Calculated properties

We ran r2SCAN meta-GGA on an O atom (bonded to 1 Ga and 2 Zn; 2.73 Å from the defect) at an O vacancy (charge 0; the missing O was bonded to 2 Ga and 1 Zn; nearest metals Ga at 1.4 Å, Zn at 1.8 Å, Ga at 2.0 Å, Zn at 3.1 Å and Zn at 3.2 Å) in a-GaZnO (Ga:Zn = 1:1) (remark: not checked against measurements; a learned potential made the glass; with the core hole its sign may differ) and found that its ΔE$_B$(O 1s, initial state) with respect to the pristine-film O average is -0.37 eV and its O 1s binding energy shift in the initial-state approximation, relative to the same atom without the defect is 0.19 eV.

We ran r2SCAN+rVV10 on Nd-doped wurtzite GaN with Nd on 33.3% of cation sites (zero stress, one Ga$_{32}$Nd$_{16}$N$_{48}$ special quasirandom structure (SQS), single-domain) and found that its e33 (clamped-ion) is -0.96 C/m², its internal-strain contribution to the piezoelectric constant e33 is 2.19 C/m² and its clamped-ion elastic constant C33 is 323 GPa.

When the reaction O-P(NMe2)2* + H2O → O-P(NMe2)(OH)* + HNMe2 (co-reactant's ligand exchange; following O-H* + P(NMe2)3 → O-P(NMe2)2* + HNMe2; the grafted P is bonded to one O of the surface) on α-cristobalite SiO$_2$(101) slab with 4.9 single Si–OH groups per square nanometer of surface (lateral cell size 1.63 nm²) is calculated with r2SCAN+rVV10 (remark: so low a frequency is only rough), the lower bound on the imaginary frequency of the transition state is 136 cm⁻¹.

When the recoil ejection of GeO from the surface of initially clean Ge(100)-p(2×2) (asymmetric dimers) with 1.6 O/nm² added (GeO with its shared ligands kicked outward normal to the surface, its Ge bonded to 3 surface Ge and 1 surface O atoms, its O atoms making 1 bonds to surface Ge, Ge 0.82 Å under the uppermost atom, 1.28 nm², 0 K) is calculated with r2SCAN meta-GGA (remark: this method missed its lab check on differences between elements' cohesive energies), the unrelaxed removal energy of neutral GeO (all atoms fixed) is 5.37 eV.

When gaseous Si(O)MeF (name: fluoro(methyl)oxosilicon) is calculated with binary-encounter-Bethe (BEB) theory on G0W0 levels//ωB97X-D3(BJ) (remark: this method missed its lab check), the σ$_{max}$ (total electron-impact ionization) is 8.34 Å².

When the reaction O(surface) + 1/2 S2(g) → S(surface) + 1/2 O2(g) on S-substituted monoclinic WO$_3$(001) (5.5 O/nm² replaced, initially bare surface) (A = 1.08 nm² per surface cell) is calculated with HSE06//r2SCAN+rVV10 (remark: not checked against measurements), the mean ΔE$_{rxn}$ from zero up to this coverage is 2.03 eV.

We ran DD-PBE0 on HSE06 geometries on Pt$_{i}$ in wurtzite gallium mononitride (charge +3, spin 1/2, about C1 symmetry, nucleus: Ga with 4 N at 1.93 to 1.98 Å, 4.32 Å from the atom with the most spin) (remark: this charge is never the stable one; the isotropic part lacks core polarization) and found that its Fermi contact term for ⁶⁹Ga is 89.3 MHz and its ⁶⁹Ga anisotropic hyperfine parameter b (A∥ = a + 2b) is 15.7 MHz.

We ran HSE06 on r2SCAN geometries on a Ga atom (bonded to 5 O; 1.98 Å from the defect) at an O vacancy (charge +2; the missing O was bonded to 2 In and 1 Ga; nearest metals Ga at 2.0 Å, In at 2.2 Å, In at 2.6 Å, In at 3.0 Å and Ga at 3.4 Å) in amorphous In-Ga oxide (In:Ga = 2:1) (remark: such values missed their lab check; a learned potential made the glass) and found that its ⁷¹Ga NMR quadrupolar coupling parameter C_Q is -22.4 MHz.

We ran transition-state theory on r2SCAN+rVV10 on the reaction Si-H + H2S → Si-SH + H2 of one molecule with one Si-H bond in hydrogenated a-Si containing 10 atomic percent hydrogen (represented by H$_{12}$Si$_{108}$) (one 1.49 Å Si–H bond picked for a low transition state, attacked Si bonded to 1 H and 3 Si, leaving H bonded to 1 Si) (remark: not checked against measurements; a learned potential made the glass; other bonds change too; no tunnelling or back reaction) and found that its log10(A/s⁻¹) at 25 °C (ZPE term included in A) is 13.7, its common logarithm of the rate constant in s⁻¹ at T = 400 °C, given a molecule neighboring the bond is 0.1, its log10(A/s⁻¹) at 400 °C (ZPE term included in A) is 13.1, its common logarithm of the rate constant in s⁻¹ at T = 900 °C, given a molecule neighboring the bond is 5.6 and its log10(A/s⁻¹) at 900 °C (ZPE term included in A) is 13.0.

We ran PBEsol on HSE06 geometries on Li on Al's site next to O on N's site in wurtzite AlN (space group P63mc) (charge 0, spin 1/2, about Cs symmetry, nucleus: Al with 4 N at 1.87 to 1.89 Å, 1.89 Å from the atom with the most spin) (remark: the isotropic part lacks core polarization) and found that its isotropic component of the aluminum-27 hyperfine interaction is -18.4 MHz and its axial part b of the aluminum-27 hyperfine interaction (A∥ = A$_{iso}$ + 2b) is 0.97 MHz.

We ran r2SCAN on HSE06 geometries on Tc$_{Zr}$ in monoclinic zirconium(IV) oxide (space group P2$_1$/c) (charge +2, spin 1/2, about C1 symmetry, nucleus: O with 1 Tc at 1.97 Å and 3 Zr at 2.23 to 2.38 Å, 1.97 Å from the atom with the most spin) (remark: in a test radical the isotropic part was over 25% off the all-electron value) and found that its ¹⁷O hyperfine coupling (A$_{xx}$ + A$_{yy}$ + A$_{zz}$)/3 is -3.33 MHz and its A$_{dip}$(¹⁷O) (A∥ = A$_{iso}$ + 2A_dip) is -6.11 MHz.

When the Hf$_{Si}$-Vac$_{N}$ associate in β-trisilicon tetranitride (charge -3, on the N site with 3 Si at 1.73 to 1.74 Å, atom: Si with 3 N at 1.82 to 1.84 Å, 1.6 Å from the defect) is calculated with PBEsol ΔSCF on r2SCAN geometries (remark: such values missed their lab check; the frozen core may make Si's shifts 10 to 20% too large), the E$_B$(Si 2p) − E$_B$(Si 2p, perfect crystal) is -3.24 eV.